* MnP-type WP (Pnma): PBE bulk modulus 221 GPa
* cubic Cs2TlAgF6 (Fm-3m): r2SCAN bulk modulus 48 GPa
* cubic Rh3Ga (Pm-3m): r2SCAN bulk modulus 238 GPa
* TaBe2B2 (I4/mmm): r2SCAN bulk modulus 230 GPa
* trigonal LiMgAlF6 (P312): r2SCAN bulk modulus 104 GPa
* marcasite NaO2: r2SCAN bulk modulus 36 GPa
* trigonal RbB2O3F (P321): r2SCAN bulk modulus 50 GPa
* FeBe3 (Pm-3m): r2SCAN bulk modulus 154 GPa
* orthorhombic MgTa2S4 (Pmma): r2SCAN bulk modulus 100 GPa
* orthorhombic ordered W0.5Mo1.5B (Fmm2): r2SCAN bulk modulus 314 GPa
* hexagonal BaAgAs (P63/mmc): r2SCAN bulk modulus 50 GPa
* orthorhombic MgPtSi (Pnma): r2SCAN bulk modulus 132 GPa